Simulation summary

With DFT (LDA), we obtain for Sc3InAlN5 (R3m, rhombohedral) (+3.6% biaxial strain parallel to (0001)) a (0001) out-of-plane strain of -1.809 %.
Calculations on MoAlGe (P3212) (+2.4% biaxial strain in the (0001) plane) with DFT-PBEsol yield a (0001) out-of-plane strain of -1.011 %.
Calculations on InAl2N3 (P3m1, trigonal) (-3% biaxial strain parallel to (0001)) with DFT-PBEsol yield a (0001) out-of-plane strain of 1.404 %.
Calculations on TiWS3Se (P3m1, trigonal) (-0.75% biaxial strain parallel to (0001)) with PBE+D3(BJ) yield a (0001) out-of-plane strain of 0.262 %.
Calculations on Fe3Co3Si2 (R3m) (+0.5% biaxial strain in the (0001) plane) with DFT (LDA) yield a (0001) out-of-plane strain of -0.320 %.
With PBE+D3(BJ), we obtain for TaMoSe4 (P-6m2, hexagonal) (+2% biaxial strain parallel to (0001)) a (0001) out-of-plane strain of -1.598 %.
Calculations on Al2O3 (R3m) (+1.5% biaxial strain in the (0001) plane) with DFT-r2SCAN yield a (0001) out-of-plane strain of -0.749 %.
Calculations on HfZrC2 (R-3m, rhombohedral) (-2% biaxial strain parallel to (0001)) with DFT-PBEsol yield a (0001) out-of-plane strain of 1.141 %.
Calculations on CuPt-type InGaP2 (-0.75% biaxial strain parallel to (0001)) with DFT-PBE yield a (0001) out-of-plane strain of 0.370 %.
With DFT-PBEsol, we obtain for CsVBr3 (P63/mmc, hexagonal) (-3% biaxial strain parallel to (0001)) a (0001) out-of-plane strain of 1.028 %.
Calculations on Sc4InN5 (R-3m) (+0.8% biaxial strain in the (0001) plane) with DFT-PBE yield a (0001) out-of-plane strain of -0.368 %.
Calculations on Ti3Ir3GeSi2 (P-6, hexagonal) (+2% biaxial strain parallel to (0001)) with DFT-PBEsol yield a (0001) out-of-plane strain of -1.796 %.